First-principles data

| Crystal | Symmetry | System | Method | Remark | Result |
|---|---|---|---|---|---|
| WPt<sub>8</sub>(0 0 1) slab | I4/mmm | t<sub>film</sub> = 5.8 Å | r2SCAN+SOC | - | DOS within ~0.2 eV of E<sub>F</sub> 1.043 states/eV per atom |
| Co<sub>2</sub>NiAgAl<sub>4</sub>(1 0 0) slab | Cmmm | t<sub>film</sub> = 6.0 Å | PBEsol | - | DOS within ~0.2 eV of E<sub>F</sub> 0.526 states/eV per atom |
| MnFe<sub>7</sub> | I4/mmm | - | BEEF-vdW | - | DOS within ~0.2 eV of E<sub>F</sub> 0.845 states/eV per atom; spin polarisation in the vicinity of the Fermi level 38.02 %; largest local magnetic moment (spin contribution) 2.320 μB |
| LaN<sub>2</sub>(0 1 0) slab | C2/c | t<sub>film</sub> = 4.1 Å | optPBE-vdW | - | DOS within ~0.2 eV of E<sub>F</sub> 0.903 states/eV per atom |
| MnFe<sub>2</sub>Ni<sub>3</sub>(0 1 0) slab | Amm2 | t<sub>film</sub> = 3.4 Å | HSE06 | - | DOS within ~0.2 eV of E<sub>F</sub> 0.243 states/eV per atom; spin polarisation in the vicinity of the Fermi level 21.70 %; largest local magnetic moment (spin contribution) 4.283 μB |
| Sc<sub>3</sub>Zn<sub>2</sub>Ga(1 1 0) slab | P4/mmm | t<sub>film</sub> = 9.3 Å | PBEsol | - | DOS within ~0.2 eV of E<sub>F</sub> 1.109 states/eV per atom |
| Pt<sub>3</sub>Ni<sub>2</sub>Al(0 1 0) slab | Cmmm | t<sub>film</sub> = 11.6 Å | HSE06 | - | DOS within ~0.2 eV of E<sub>F</sub> 0.256 states/eV per atom; spin polarisation in the vicinity of the Fermi level -8.69 % |
| Heusler ScAu<sub>2</sub>Al(1 1 0) slab | - | t<sub>film</sub> = 6.9 Å | PBEsol | doubtful | DOS within ~0.2 eV of E<sub>F</sub> 0.535 states/eV per atom |